Simulation summary

Compound; Case; Method; Remark; Result
Pt(MeCp)Me3 adsorbed on W(110), with half a layer of O in threefold hollows (2×1); molecular adsorption, coverage 0.88 nm⁻²; r²SCAN+rVV10; not checked against measurements; adsorbate binding energy E_b (more negative = stronger binding) -0.96 eV
reaction 2 Ir(CH2CHCH2)(CO)3(g) + 11 AlH3(N(CH3)3)(g) → Ir2Al9(s) + 2 AlH2(CH2CHCH2)(g) + 11 N(CH3)3(g) + 6 CO(g) + 29/2 H2(g); -; CCSD(T) with measured sublimation enthalpies and rev-vdW-DF2's formation energy of the solid; -; ΔH_r at 298 K -0.34 eV
amorphous SiO2 surface bearing 4.1 OH per square nanometer; etch step (*O)3SiF + HCl(g) + H2O(g) → (*O)2SiClF + *OH + H2O(g) (HCl breaking the Si-O back bond, with H2O as the proton's relay), Si site, starting coordination 1 F (1.58 Å) + 3 O (1.60, 1.61, 1.63 Å), rupture of the 1.63 Å bond, lateral cell area 1.45 nm²; rev-vdW-DF2//r²SCAN+rVV10; "r2SCAN+rVV10 missed its lab check on barriers; a lower path may exist; one patch of a glass that a learned potential made; one site of one small amorphous model; the reference surface relaxed to a lower form; the surface is metastable, as it has a lower form"; "energy barrier from the adsorbed reactants to the transition state 1.04 eV; transition-state energy minus the sum of the isolated reactant energies 0.06 eV; reverse barrier height measured from the adsorbed product state 1.55 eV; ΔE_overall (maximum of later-state minus earlier-state energy, incl. desorption) 1.04 eV"
Rh(111) with 4.0 Br per nm² on its terrace; etch step *RhBr + *Br → RhBr2(g) (the Rh is an adatom, and takes Br from the terrace), 0.99 nm² cell; r²SCAN+rVV10; "not checked against measurements; another form of the site takes a further ligand with no barrier; r2SCAN+rVV10's magnetism here may be an artefact"; "reaction energy to the adsorbed products, before desorption -0.37 eV; ΔE_reaction (product adsorbed, most stable form found) -0.45 eV"
gaseous PCl2(NH2); -; PBE0-D3(BJ); -; "molecular dipole moment 2.64 D; energy of the highest-lying occupied molecular orbital -7.81 eV; calculated HOMO-LUMO energy gap 6.81 eV; ZPE 78.7 kJ mol⁻¹; S°_298 326 J/(mol K); calculated harmonic wavenumber of the strongest IR absorption band 522 cm⁻¹"
Co at the Σ5 (210)[001] symmetric tilt grain boundary in fcc Cu; substituting for Cu, 1.17 solute atoms per nm²; PBEsol + Landauer transport; "the same calculation in r2SCAN missed its lab check on pure metals' clean boundaries; the solute hardly binds there; the solute's site lies off the boundary plane; the functionals differ widely on the added resistance; what a magnetic solute adds depends strongly on the functional; may not be converged"; "spin-resolved specific resistance (spin up) 0.302 fΩ m²; spin-down resistance-area product 0.765 fΩ m²"
the 180° domain wall on (31-40) in wurtzite ZnO; an IDB* with a kink every 3½ cells, whose step moves those kinks, at +5% biaxial strain across the polar axis; r²SCAN+rVV10; -; "d_mean(Zn) inside a domain 2.003 Å; average bond length of Zn at the domain wall 2.008 Å; mean Zn bond length at the transition state for domain-wall motion 2.012 Å"
4H-SiC; F–As defect pair (F_C–As_Si), charge-state-specific ground-state geometry; DD-r²SCAN; not checked against measurements; "(2+/+) double donor level above the valence band 2.06 eV; rate of change with pressure of E_T − E_V for the (+2/+1) level 10 meV/GPa; rate of change with pressure of E_C − E_T for the (+2/+1) level -7 meV/GPa"
isolated neutral Br–I atom pair; lowest state found, E(AB) − E(A) − E(B); scalar-relativistic ωB97M-V; not checked against measurements; "interaction potential at an internuclear distance of 1.3 Å 70.38 eV; interaction potential at an internuclear distance of 1.4 Å 47.18 eV; interaction potential at an internuclear distance of 1.5 Å 31.01 eV; interaction potential at an internuclear distance of 1.6 Å 19.80 eV; interaction potential at an internuclear distance of 1.8 Å 6.861 eV; interaction potential at an internuclear distance of 2 Å 1.038 eV"
defect of charge +2 consisting of holes self-trapped as a peroxide in an amorphous oxide of indium, gallium and zinc in the atomic ratio 5:1:3; on atoms within a few Å of an O site at the top of the valence band, originally bonded to Zn at 1.98 Å, Ga at 1.99 Å, Zn at 2.16 Å, In at 2.16 Å; DD-PBE0; "a learned potential made the glass; not checked against measurements, and a related check on crystals missed; a single hole may be bound too weakly; one site in one model"; effective electron–electron correlation energy U -0.96 eV
isolated neutral Kr–Ta atom pair; lowest unrestricted SCF solution located; scalar-relativistic LDA; unlike r2SCAN's; "difference between the numbers of majority- and minority-spin electrons at 2.2 Å 3; difference between the numbers of majority- and minority-spin electrons at 2.4 Å 3"
(CH3)3CNH2 adsorbed on Mo(110); -; detailed balance with unit sticking on optB88-vdW//rev-vdW-DF2; the same calculation in rev-vdW-DF2 missed its lab check on binding energies; "desorption rate constant at 200 °C, log10(k/s⁻¹) 2.7; desorption rate constant at 300 °C, log10(k/s⁻¹) 5.1; desorption rate constant at 400 °C, log10(k/s⁻¹) 6.8"